compound & symmetry & system & functional & remark & result \\
\hline
gaseous YCp2H & - & name: bis(cyclopentadienyl)hydridoyttrium & ωB97M-V without VV10//ωB97X-D3(BJ) & - & electric dipole moment 2.45 D \\
sodium and gallium co-doped zinc blende ZnO, 4.17 at.% Na and 4.17 at.% Ga on the cation sublattice & - & 0 GPa, Zn$_{44}$Na$_2$Ga$_2$O$_{48}$ quasirandom supercell, single configuration & r2SCAN+rVV10 & - & Q$_{Bader}$(Zn), mean 1.28 e; Q$_{Bader}$(Ga), mean 1.90 e; Q$_{Bader}$(Na), mean 0.85 e; Q$_{Bader}$(O), mean -1.29 e \\
rearranged form of amorphous HfO2 with F & - & recoil ejection of F from the surface, kick along the outward normal to the F atom, which has 1 F-Hf bond to the surface and is outermost, 1.19 nm² cell at 0 K & PBEsol on r2SCAN geometries & not checked against measurements; a learned potential made the glass & energy cost of removing a neutral fluorine atom with all atomic positions fixed 7.63 eV \\
Si$_{0.5}$Ge$_{0.5}$ (001) 2x1, clean, fully strained to Si, in-plane strain −2.0% & - & reaction N (adatom) + Si (top layer) → N (top layer) + Si (adatom) (an adatom's exchange into the top layer), lateral cell area of 2.36 nm² & transition-state theory on r2SCAN+rVV10 & not checked against measurements; a bare dimer is flat rather than buckled in some state; may be too high, as neighbouring dimers tilt alike at a saddle; one random arrangement of the alloy & common logarithm of the rate constant in s⁻¹ for going from an intermediate over the barrier at 400 °C 3.8; common logarithm of the rate constant in s⁻¹ for going from an intermediate over the barrier at 600 °C 6.0; common logarithm of the rate constant in s⁻¹ for going from an intermediate over the barrier at 800 °C 7.4; common logarithm of the rate constant in s⁻¹ for going from an intermediate over the barrier at 1000 °C 8.3 \\
ZnTe & F-43m & C on Te's site, charge -2, no free-carrier scattering, 1e20 defects/cm³ & PBEsol (partly with r2SCAN force constants) + T-matrix and Boltzmann transport & the same calculation in r2SCAN missed its lab check on dopants that give free carriers & phonon thermal conductivity at 300 K with the defect's mass mismatch but unchanged force constants 17.0 W/mK \\
hawleyite (CdS) & - & Re$_{Cd}$ & r²SCAN & - & Re–S nearest-neighbour bond length for charge +2 2.27 Å; displacement of Re from the lattice site in charge state +2 0.02 Å; Re–S nearest-neighbour bond length for charge +1 2.30 Å; displacement of Re from the lattice site in charge state +1 0.03 Å \\
Ru & #194 & random distribution of Ag on the Ru sublattice, 3.1 defects per 100 lattice sites, static lattice, directionally averaged & r2SCAN + Kubo-Greenwood on PBEsol geometries & - & ρ$_0$ 12.2 micro-ohm cm; concentration-normalised residual resistivity of the defects 3.9 μΩ cm per % of sites \\
loss of a C atom from CCCHCHCC* to the Ir(100) surface, leaving CCHCHCC* + C* & - & - & optB88-vdW//rev-vdW-DF2 & not checked against measurements & energy of reaction with all species adsorbed separately 0.00 eV \\
loss of one F atom from adsorbed SiF$_2$ to the Pt(111) surface, leaving SiF* and F* & - & - & harmonic transition-state theory on optB88-vdW//rev-vdW-DF2 & the same calculation in rev-vdW-DF2 missed its lab check on barriers & log₁₀ of the forward rate constant k$_f$ (s⁻¹) at 200 °C -5.2; log₁₀ of the forward rate constant k$_f$ (s⁻¹) at 300 °C -2.1; log₁₀ of the forward rate constant k$_f$ (s⁻¹) at 400 °C 0.1; log10 of the backward rate constant in site⁻¹ s⁻¹ at 300 °C and unit coverages 12.7; base-10 logarithm of the reactive sticking coefficient at 300 °C 0.0 \\
ordered Hf$_{0.5}$Zr$_{0.5}$O$_2$ & #7 & H$_{i}$–W$_{Hf}$ complex, spin state with total moment 1 μB for defect charge +2 and 2 μB for defect charge +1, metastable form of the defect at charge +1 & HSE & the pair isn't bound at some charges & mass-weighted lattice relaxation ΔQ between the +2 and +1 charge states 1.60 amu^½ Å; maximum atomic displacement between charge states +2 and +1 0.12 Å \\
N(CH3)2 adsorbed on Si-terminated tetragonal MoSi2(112) precovered with 1.2 N(CH3)2 per nm² & - & 1.65 nm² cell & r2SCAN+rVV10//rev-vdW-DF2 & the same calculation in rev-vdW-DF2 missed its lab check on clean surfaces; the clean surface's cell may differ in width & coverage-induced change in adsorption energy from the clean surface (positive if weaker) 0.07 eV \\
O vacancy–F complex in the interface region of SiO$_2$ on Si(001), model no. 3 & - & 1.8 Å deep in a-SiO$_2$, measured from interface 1 & HSE & one site in one model; its depth differs with its charge & total spin moment in charge state 0 1 μB; d(F–Si), shortest bond of the F atom, q = 0 1.578 Å; IAO-based partial atomic charge on F at total charge 0 -0.54 e; highest Hirshfeld atomic spin density, on Si, q = 0 0.56 μB \\
wurtzite GaN & P63mc & B on Ga's site next to In on Ga's site, charge 0, atom: B with 4 N at 1.62 to 1.69 Å, part of the defect & r²SCAN & - & ground-state q$_{Bader}$(B) 2.18 e \\
attack of aqueous OH⁻, accompanied by N(CH$_3$)$_4$⁺, that breaks the Ge–Ge bond of the Ge cluster model GeH(GeH$_3$)$_2$-GeH$_3$ & - & with 3 extra waters treated explicitly, 1 mol L⁻¹ preassembled etchant, direct pathway involving no adduct & ωB97M-V/SMD//B3LYP-D4 & this method missed its lab check & electronic energy ΔE of the prereaction complex referenced to the free reactants -33.6 kJ mol⁻¹; electronic energy of the reaction intermediate (bond broken, new group bound to the centre) relative to the isolated reactants 12.7 kJ mol⁻¹; relative electronic energy of TS2 (H transfer, separated reactants as zero) 54.5 kJ mol⁻¹; ΔE$_{el}$(separated reactants → product complex) -9.8 kJ mol⁻¹ \\
intermediate in the gas-phase protonolysis reaction PtF$_6$ + HCl → PtClF$_5$ + HF & - & triplet, whose only reacting bonds are the old Pt-F and the new H-F & ωB97X-D3(BJ) & - & entropy relative to the separated reactants at 298 K and 1 bar -99.1 J/(mol K); bond length d_F–Cl of the additional bond between the two reacting species 2.46 Å; MBO(F–Cl) for the additional bond between reactants 1 and 2 0.14; q$_{Hirshfeld}$ (first reactant fragment) -0.26 e; α minus β electron population on the first reactant's atoms 1.10 \\
extra O atom at an interstitial site near the amorphous HfO$_2$/amorphous Al$_2$O$_3$ interface & - & z = 1.5 Å into a-Al$_2$O$_3$ (z = 0 at interface 1), nearest bonded atoms 2 O at q = +2, 2 Al and 1 Hf at q = -2 & r²SCAN & one site in one model; shallow levels aren't counted & q(E$_F$ = E$_{VBM}$), a-HfO$_2$ 0.00 e; equilibrium charge state at E$_F$ = E$_C$ in a-HfO$_2$ -2 e \\